Computed values

| Compound | System | Method | Remark | Segregation energy from a substitutional site in bulk W (negative if bound) [eV] |
|---|---|---|---|---|
| sigma-9 (114)[1-10] symmetric tilt grain boundary in bcc W containing Ti | solute swapped for a W atom 2.0 Å from the plane of the boundary, one per 0.85 nm² of boundary area | r2SCAN meta-GGA | this method missed its lab check | 0.29 |